First-principles data

* RuHCl(CO)3 adspecies on the Al termination of RuAl(100): rev-vdW-DF2 (remark: some starts fell apart, so it may be short-lived) shortest Ru–Al bond length between adsorbate and surface 2.67 Å, shortest C–Al bond length between adsorbate and surface 2.12 Å, shortest Cl–Al bond length between adsorbate and surface 2.27 Å, shortest H–Al bond length between adsorbate and surface 1.85 Å, longest ruthenium-carbon bond length in the adsorbate 2.06 Å, longest carbon-oxygen bond length in the adsorbate 1.18 Å